Simulation summary

V4CrCo (P4/mmm)
functional: r²SCAN + SOC
MAE density: 0.044 MJ/m³
magneto-crystalline anisotropy energy E<sub>MCA</sub>: 0.0052 meV per magnetic atom

Ni7Pd (P-6m2)
functional: r²SCAN + SOC
MAE density: -1.89 MJ/m³
magneto-crystalline anisotropy energy E<sub>MCA</sub>: -0.15 meV per magnetic atom

tetragonal Ti<sub>2</sub>CrAl (P4/mmm)
functional: r²SCAN + SOC
MAE density: -0.0019 MJ/m³
magneto-crystalline anisotropy energy E<sub>MCA</sub>: -0.0007 meV per magnetic atom

HfTi4In5 (P4/mmm)
functional: r²SCAN + SOC
MAE density: 0.15 MJ/m³
magneto-crystalline anisotropy energy E<sub>MCA</sub>: 0.046 meV per magnetic atom

tetragonal V<sub>5</sub>Mo<sub>4</sub>Ni (P4/mmm)
functional: r²SCAN + SOC
MAE density: -0.054 MJ/m³
magneto-crystalline anisotropy energy E<sub>MCA</sub>: -0.016 meV per magnetic atom

tetragonal Nb<sub>2</sub>MoCo (P4/mmm)
functional: r²SCAN + SOC
MAE density: -0.0050 MJ/m³
magneto-crystalline anisotropy energy E<sub>MCA</sub>: -0.0020 meV per magnetic atom

tetragonal Mn<sub>2</sub>FeZnC (P4/mmm)
functional: r²SCAN + SOC
MAE density: 0.24 MJ/m³
magneto-crystalline anisotropy energy E<sub>MCA</sub>: 0.029 meV per magnetic atom

tetragonal PdCrSnO<sub>6</sub> (P4<sub>2</sub>nm)
functional: r²SCAN + SOC
MAE density: 0.18 MJ/m³
magneto-crystalline anisotropy energy E<sub>MCA</sub>: 0.11 meV per magnetic atom

tetragonal VCr<sub>3</sub>Ir<sub>12</sub> (P4/mmm)
functional: r²SCAN + SOC
MAE density: 0.44 MJ/m³
magneto-crystalline anisotropy energy E<sub>MCA</sub>: 0.20 meV per magnetic atom
μ₀H_K: 4.8 T
magnetic hardness parameter κ: 3.22

Cs3Fe2F9 (P63/mmc)
functional: r²SCAN + SOC
MAE density: 0.022 MJ/m³
magneto-crystalline anisotropy energy E<sub>MCA</sub>: 0.017 meV per magnetic atom

tetragonal ScMnCu<sub>4</sub>Zn<sub>2</sub> (P4/mmm)
functional: r²SCAN + SOC
MAE density: -0.15 MJ/m³
magneto-crystalline anisotropy energy E<sub>MCA</sub>: -0.099 meV per magnetic atom

Ni4Pt5Zn (P4/mmm)
functional: r²SCAN + SOC
MAE density: -1.76 MJ/m³
magneto-crystalline anisotropy energy E<sub>MCA</sub>: -0.37 meV per magnetic atom

orthorhombic Mn<sub>2</sub>FeS<sub>4</sub> (Imma)
functional: r²SCAN + SOC
MAE density: 0.16 MJ/m³
magneto-crystalline anisotropy energy E<sub>MCA</sub>: 0.042 meV per magnetic atom
μ₀H_K: 1.1 T
magnetic hardness parameter κ: 1.23
upper bound on (BH)_max: 26 kJ/m³

tetragonal TaMn<sub>2</sub>FeC (P4/mmm)
functional: r²SCAN + SOC
MAE density: 1.39 MJ/m³
magneto-crystalline anisotropy energy E<sub>MCA</sub>: 0.16 meV per magnetic atom

tetragonal Co<sub>2</sub>NiZnC (P4/mmm)
functional: r²SCAN + SOC
MAE density: 1.27 MJ/m³
magneto-crystalline anisotropy energy E<sub>MCA</sub>: 0.21 meV per magnetic atom

orthorhombic ScV<sub>5</sub>Ru<sub>6</sub> (Cmmm)
functional: r²SCAN + SOC
MAE density: 0.057 MJ/m³
magneto-crystalline anisotropy energy E<sub>MCA</sub>: 0.030 meV per magnetic atom

Nb4MnPt5 (P4/mmm)
functional: r²SCAN + SOC
MAE density: -0.23 MJ/m³
magneto-crystalline anisotropy energy E<sub>MCA</sub>: -0.22 meV per magnetic atom

tetragonal Mg<sub>2</sub>Co<sub>5</sub>NiB<sub>2</sub> (P4/mbm)
functional: r²SCAN + SOC
MAE density: 2.16 MJ/m³

tetragonal CaFeCoGe2 (I-4m2)
functional: r²SCAN + SOC
MAE density: -0.025 MJ/m³
magneto-crystalline anisotropy energy E<sub>MCA</sub>: -0.0066 meV per magnetic atom

tetragonal TaV<sub>2</sub>Co<sub>5</sub> (I4/mmm)
functional: r²SCAN + SOC
MAE density: 0.35 MJ/m³
magneto-crystalline anisotropy energy E<sub>MCA</sub>: 0.030 meV per magnetic atom
μ₀H_K: 0.91 T
magnetic hardness parameter κ: 0.69
upper bound on (BH)_max: 182 kJ/m³

cubic Ba<sub>2</sub>MnSnO<sub>6</sub> (Fm-3m)
functional: r²SCAN + SOC
MAE density: 0.0016 MJ/m³
magneto-crystalline anisotropy energy E<sub>MCA</sub>: 0.0013 meV per magnetic atom

Fe5Pt6Cu (Cmmm)
functional: r²SCAN + SOC
MAE density: 4.38 MJ/m³
magneto-crystalline anisotropy energy E<sub>MCA</sub>: 0.91 meV per magnetic atom
μ₀H_K: 8.4 T
magnetic hardness parameter κ: 1.79
upper bound on (BH)_max: 342 kJ/m³

orthorhombic ZnScCrO<sub>4</sub> (Imma)
functional: r²SCAN + SOC
MAE density: 0.016 MJ/m³
magneto-crystalline anisotropy energy E<sub>MCA</sub>: 0.0076 meV per magnetic atom

tetragonal Fe<sub>2</sub>Ge (I4/mmm)
functional: r²SCAN + SOC
MAE density: -0.58 MJ/m³
magneto-crystalline anisotropy energy E<sub>MCA</sub>: -0.069 meV per magnetic atom